According to r²SCAN, Sr2SiO4 (P21/m) has an energy of formation of -3.23 eV/atom. In the lab, Sr2SiO4 (phase not stated) shows a formation enthalpy of -2270.5 kJ/mol (298 K).

At the HSE06 level, hexagonal Zr4GaGeC2 (#187) shows an energy of formation of -0.92 eV/atom.

According to PBEsol, Ti3Zn2Al (P4/mmm) has an energy of formation of -0.29 eV/atom.

At the r²SCAN level, tetragonal YZrAl (#129) shows an energy of formation of -0.32 eV/atom.

According to LDA, tetragonal CsRbCd2P2 (#99) has an energy of formation of -0.39 eV/atom.

According to PBEsol, monoclinic Ba4Ag3AuSb4 (#5) has an energy of formation of -0.79 eV/atom.

At the r²SCAN level, rhombohedral Ga3AlP3Sb (#160) shows an energy of formation of -0.43 eV/atom.

At the AM05 level, orthorhombic YSc2InN4 (#47) (remark: doubtful: it includes the strain energy of another functional's geometry) shows an energy of formation of -1.29 eV/atom.

At the HSE06+D3(BJ) level, monoclinic Zn3Sb6Se2S (#8) shows an energy of formation of -0.28 eV/atom.

At the r²SCAN+D3(BJ) level, tetragonal Ag2HOCl (#99) shows an energy of formation of -0.57 eV/atom.

At the HSE06 level, tetragonal La2Ni2AlSi (#99) shows an energy of formation of -0.63 eV/atom.

According to r²SCAN, tetragonal Li2Mg2SbP (#99) has an energy of formation of -0.65 eV/atom.

According to PBEsol, orthorhombic Hf2V2CN3 (#65) has an energy of formation of -1.29 eV/atom.

According to TM, orthorhombic Nb4C3N (#65) has an energy of formation of -0.81 eV/atom.

At the r²SCAN+D3(BJ)-ATM level, orthorhombic TaTiMo2 (#65) shows an energy of formation of -0.07 eV/atom.

According to HSE06, HfPd2Ag (I4/mmm) has an energy of formation of -0.68 eV/atom.

According to LDA, tetragonal aluminum telluride (Al2Te3) (#109) (remark: doubtful: it includes the strain energy of another functional's geometry) has an energy of formation of -0.36 eV/atom. In experiments on Al2Te3 (phase not stated), the formation enthalpy is -78 kcal/mol (298 K, combustion microbomb calorimetry).

According to PET-OMAD-S (machine-learned potential), La4Pt2Zn3Ag3 (Fmm2) (remark: doubtful: it relaxed to a cell whose proportions differ from the given one's by over 8%) has an energy of formation of -0.60 eV/atom.

According to r²SCAN, cubic LiRuPdIn (#216) has an energy of formation of -0.13 eV/atom.

At the rMS-RPBEl level, β-magnesium silver antimonide (#129) shows an energy of formation of -0.25 eV/atom.

According to HSE06, HfIrAg2 (P4/mmm) (remark: doubtful: it includes the strain energy of another functional's geometry) has an energy of formation of -0.17 eV/atom.

At the r²SCAN+SOC level, trigonal Lu3C2 (#164) shows an energy of formation of -0.56 eV/atom.

According to PBEsol, orthorhombic Cd3SeSTe (#20) has an energy of formation of -0.51 eV/atom.

According to r²SCAN, hexagonal bismuth oxyfluoride (BiOF) (#186) has an energy of formation of -1.82 eV/atom.